DFT results

compound & system & method & remark & log10 uptake-rate ratio, W(110) over SiO$_{2}$, at 150 °C (lower bound) & log10 uptake-rate ratio, W(110) over SiO$_{2}$, at 250 °C (lower bound) & log10 uptake-rate ratio, W(110) over SiO$_{2}$, at 350 °C (lower bound) & maximum log10 ratio of uptake rates, W(110) over SiO$_{2}$, at 150 °C (upper bound) & maximum log10 ratio of uptake rates, W(110) over SiO$_{2}$, at 250 °C (upper bound) & maximum log10 ratio of uptake rates, W(110) over SiO$_{2}$, at 350 °C (upper bound) \\
\hline
clean W(110) compared with amorphous SiO$_{2}$ with an OH density of 4.1 nm⁻² & initial uptake of (1,3-cyclohexadiene)(p-cymene)ruthenium with no inhibitor, precursor gas at 10 Pa & transition-state theory on r²SCAN+rVV10 (no better than guessing on published processes) & this method missed its lab check on sticking probabilities; first steps on ideal surfaces, not a film's selectivity; one patch of a glass that a learned potential made; the limits are for a further step that takes 1 s or no time; the slab has a lower form; this approach missed its lab check on selectivity; uptake on SiO2 may be too low; uptake on W(110) may be too high & 1.3 & 2.3 & 3.1 & 7.1 & 9.6 & 11.3 \\